At the LDA level, B2 HfNi shows a volume of 15.0 A^3/atom.